Crystal & System & Method & Remark & Result \\
\hline
a regular Si-Si bond with added H near the interface of nitrided SiO2 on Si(001) & 1.2 Å into the Si from interface 1 & HSE06 & one site in one model; the defect moves or rebonds away from this site; this method missed its lab check & isotropic Si-29 hyperfine coupling of the atom with the most spin (charge state 0) -127.5 MHz \\
O vacancy near the amorphous SiO$_{2}$/amorphous InGaZnO$_{4}$ interface (model 2) & a-SiO$_{2}$ side, 0.4 Å from interface 1, local coordination 2 In + 1 Si & HSE06 & one site in one model; this method missed its lab check & isotropic Si-29 hyperfine coupling of the atom with the most spin (charge state +1) -425.8 MHz \\
an O vacancy near the interface of SiO2 on 4H-SiC(11-20) & 3.9 Å into the amorphous SiO2 from interface 1, at a site bonded to 2 Si & HSE06 & one site in one model; this method missed its lab check & isotropic Si-29 hyperfine coupling of the atom with the most spin (charge state +1) -1238.1 MHz \\
O vacancy near the interface of a HfO$_{2}$ and SiO$_{2}$ bilayer on Si(001), HfO$_{2}$ outermost & 2.2 Å into amorphous SiO$_{2}$ from interface 4, the lower (001) face of Si against SiO$_{2}$, site bonded to 2 Si & HSE06 & one site in one model; this method missed its lab check & isotropic Si-29 hyperfine coupling of the atom with the most spin (charge state +1) -1200.8 MHz \\
O vacancy near the interface between monoclinic HfO$_{2}$(001) and amorphous SiO$_{2}$, HfO$_{2}$ on top & 2.0 Å deep in the a-SiO$_{2}$ layer measured from interface 1, bonded to 2 Si & HSE06 & one site in one model; this method missed its lab check & isotropic Si-29 hyperfine coupling of the atom with the most spin (charge state +1) -1208.9 MHz \\
near-interface Si dangling bond (back bonds: 2 N, 1 O) in Si$_{2}$N$_{2}$O on Si(001) & within non-crystalline Si$_{2}$N$_{2}$O, 3.5 Å from interface no. 1 & HSE06 & one site in one model; this method missed its lab check & isotropic Si-29 hyperfine coupling of the atom with the most spin (charge state 0) -1067.2 MHz \\
V_Si near the SiO$_{2}$/Si$_{0.75}$Ge$_{0.25}$(001) interface (Si$_{0.75}$Ge$_{0.25}$ pseudomorphic to Si) & 0.6 Å into Si$_{0.75}$Ge$_{0.25}$ from interface 2, local environment 2 O + 2 Si & HSE06 & one site in one model; this method missed its lab check & isotropic Si-29 hyperfine coupling of the atom with the most spin (charge state -1) -195.5 MHz \\
near-interface O vacancy in SiO$_{2}$/GaN(1$\bar{1}$00) & 4.3 Å deep in the a-SiO$_{2}$ layer measured from interface 2, bonded to 2 Si & HSE06 & one site in one model; this method missed its lab check & isotropic Si-29 hyperfine coupling of the atom with the most spin (charge state +1) -1135.9 MHz \\
a Si vacancy near the interface of HfO2 on Si(001) & 4.6 Å into the Si from interface 1, the upper (001) face of Si against HfO2, at a site bonded to 4 Si & HSE06 & one site in one model; the defect moves or rebonds away from this site; this method missed its lab check & isotropic Si-29 hyperfine coupling of the atom with the most spin (charge state -1) -304.3 MHz \\
single Si vacancy in the near-interface region of Si$_{4}$O$_{5}$N$_{2}$ on (001)-oriented Si & 1.8 Å into the Si from interface 2, Si coordination 4 & HSE06 & one site in one model; this method missed its lab check & isotropic Si-29 hyperfine coupling of the atom with the most spin (charge state -1) -402.5 MHz \\
H interstitial near the interfaces of Hf$_{0.5}$Zr$_{0.5}$O$_{2}$ on SiO$_{2}$ on Si(001) & 6.5 Å into Si, measured from interface 1, the upper (001) Si face in contact with SiO$_{2}$, 2 Si bonds (q = +1), 1 Si bonds (q = -1) & HSE06 & one site in one model; this method missed its lab check & isotropic Si-29 hyperfine coupling of the atom with the most spin (charge state 0) -123.7 MHz \\
oxygen vacancy near the a-Hf$_{0.5}$Zr$_{0.5}$O$_{2}$/a-SiO$_{2}$ interface & 3.1 Å deep in the a-SiO$_{2}$ layer measured from interface 1, bonded to 2 Si & HSE06 & one site in one model; this method missed its lab check & isotropic Si-29 hyperfine coupling of the atom with the most spin (charge state +1) -1260.2 MHz \\
Ga dangling bond (backed by three N) with Si in place of the Ga near the interface of SiO2 on the polar faces of Al0.25Ga0.75N & depth 0.6 Å in Al$_{0.25}$Ga$_{0.75}$N from interface 1 between metal-polar (0001) Al$_{0.25}$Ga$_{0.75}$N and SiO$_{2}$ & HSE06 & one site in one model; the defect moves or rebonds away from this site; this method missed its lab check & isotropic Si-29 hyperfine coupling of the atom with the most spin (charge state -1) -853.4 MHz \\
dangling bond of N3≡Si• type near the Si$_{3}$N$_{4}$ interface with both polar faces of Al$_{0.25}$Ga$_{0.75}$N & Si$_{3}$N$_{4}$/Al$_{0.25}$Ga$_{0.75}$N interface #2 (N-polar, (000$\bar{1}$)), 5.1 Å on the amorphous Si$_{3}$N$_{4}$ side & HSE06 & one site in one model; this method missed its lab check & isotropic Si-29 hyperfine coupling of the atom with the most spin (charge state 0) -834.8 MHz \\
Si$_{3}$N$_{4}$/Si(001) interface with a nearby nitrogen vacancy & 2.3 Å deep in the a-Si$_{3}$N$_{4}$ layer measured from interface 2, bonded to 3 Si & HSE06 & one site in one model; this method missed its lab check & isotropic Si-29 hyperfine coupling of the atom with the most spin (charge state 0) -217.2 MHz \\